{"formula": "Al2Au7Mg", "sg": "Fmmm", "case": "Ag replacing Au (11-fold site), site fraction 1/21", "xc": "DFT (PBEsol)", "lattice constant a [Å]": 6.013, "lattice constant b [Å]": 6.025, "lattice constant c [Å]": 19.45, "mean distance from the doped site to its 11 nearest neighbours [Å]": 2.874, "change in volume per atom [%]": 0.028}
{"formula": "AlNi4La2P3", "sg": "P-4m2", "xc": "r2SCAN+SOC", "density of states within about 0.4 eV of the Fermi level [states/eV per atom]": 0.542}
{"formula": "YAgS2", "sg": "C2/m", "xc": "HSE06 hybrid DFT", "lattice constant a [Å]": 14.97, "lattice constant b [Å]": 4.029, "lattice constant c [Å]": 6.977, "density [g/cm³]": 4.598, "mean distance to the nearest neighbour [Å]": 2.577, "β of the conventional cell [°]": 116.5}
{"formula": "SnIn3", "sg": "P4/mmm", "case": "Pb replacing Sn, site fraction 1/8", "xc": "DFT (PBEsol)", "remark": "doubtful", "lattice constant c [Å]": 4.553}
{"formula": "AlNiRuNb", "sg": "F-43m", "case": "(110) slab, 6.4 Å thick", "xc": "HISS", "calculated band gap [eV]": 0.00}
{"formula": "OsCoF6", "sg": "R-3", "case": "(11-20) slab, 10.4 Å thick", "xc": "r2SCAN meta-GGA", "remark": "doubtful: the reference from which the result counts may be unsound", "surface energy [J/m²]": 0.80}
{"formula": "NiCoZrHf", "sg": "Amm2", "case": "(110) slab, 5.0 Å thick", "xc": "PET-OMat-S (machine-learned potential)", "surface energy [J/m²]": 1.57}
{"formula": "Ag5Pd7", "sg": "Pmm2", "xc": "SOGGA", "density of states within about 0.4 eV of the Fermi level [states/eV per atom]": 0.879}
{"formula": "Ga2TeS", "sg": "P2/m", "xc": "rev-vdW-DF2", "volume [Å³ per atom]": 26.3}
{"formula": "AlInTi2", "sg": "P4/mmm", "case": "Mo replacing Ti, site fraction 1/16", "xc": "r2SCAN meta-GGA", "lattice constant a [Å]": 2.895, "lattice constant c [Å]": 8.310, "mean distance from the doped site to its 12 nearest neighbours [Å]": 2.891, "change in volume per atom [%]": -0.545}
{"formula": "SnCa2Ba", "sg": "Cmcm", "case": "(001) slab, 4.5 Å thick", "xc": "HSE03+SOC", "density of states within about 0.2 eV of the Fermi level [states/eV per atom]": 0.885}
{"formula": "spinel titanium disulfide", "case": "Hf replacing Ti, site fraction 1/16", "xc": "HSE06 hybrid DFT", "calculated widest gap near the Fermi level [eV]": 0.307, "calculated gap between filled and empty levels [eV]": 0.307, "experiment": "undoped TiS2 (C6 (CdI2 type), P-3m1): optical gap 0.7 eV (298 K, near-stoichiometric, slightly Ti-rich)"}
{"formula": "SnPd2P", "sg": "Pnma", "xc": "optB86b-vdW", "remark": "doubtful: it includes the strain energy of another functional's geometry", "formation energy [eV per atom]": -0.45}
{"formula": "vanadium diselenide", "sg": "Cmcm", "xc": "HSE06+D3(BJ)", "largest spin moment on one atom [μB]": 1.345}
{"formula": "AlFe2LaO6", "sg": "Imm2", "xc": "CHGNet 0.3.0 (machine-learned potential)", "volume [Å³ per atom]": 11.3}
{"formula": "NiPdCo4", "sg": "P-6m2", "xc": "WC", "remark": "doubtful: it includes the strain energy of another functional's geometry", "formation energy [eV per atom]": 0.06}
{"formula": "Hf3S5Te", "sg": "P31m", "case": "sheet, 2 layers", "xc": "r2SCAN+D3(BJ)", "calculated band gap [eV]": 1.16}
{"formula": "Nb2Ta2As3P5", "sg": "P1", "xc": "DFT (PBEsol)", "shear modulus (Hill average) [GPa]": 109.8, "Young's modulus (Hill average) [GPa]": 267.8, "highest zone-centre vibration of the computed cell [cm⁻¹]": 382.9, "energy of mixing from TaNbAs4 and TaNbP4 in the Cm structure [meV/atom]": 16.43, "Poisson's ratio (Hill average)": 0.220, "longitudinal speed of sound in a polycrystal [km/s]": 6.245}
{"formula": "AlCo8", "sg": "I4/mmm", "case": "(001) slab, 3.5 Å thick", "xc": "PET-OMat-S (machine-learned potential)", "surface energy [J/m²]": 2.45}
{"formula": "Mg2Pd4In3", "sg": "P-3m1", "case": "(11-20) surface, 9.1 Å film", "xc": "r2SCAN meta-GGA", "density of states within about 0.2 eV of the Fermi level [states/eV per atom]": 0.380}
{"formula": "PdV", "sg": "Pnma", "case": "(110) slab, 7.9 Å thick", "xc": "HSE06 hybrid DFT", "density of states within about 0.2 eV of the Fermi level [states/eV per atom]": 0.589}
{"formula": "infinite-layer SrCuO2", "sg": "P4/mmm", "case": "Cr substituting for Cu, 1 in 8", "xc": "DFT (PBEsol)", "density of states within about 0.4 eV of the Fermi level [states/eV per atom]": 0.262, "spin polarisation near the Fermi level [%]": 38.32, "net spin moment of the cell [μB]": 2.93, "largest spin moment on one atom [μB]": 2.112}
{"formula": "Sn2S3Te", "sg": "C2/m", "xc": "r2SCAN+D3(BJ)-ATM+SOC", "calculated band gap [eV]": 0.76}
{"formula": "Lu5SbTeO12", "sg": "P1", "xc": "SOGGA11", "electron effective mass [electron masses]": 2.44}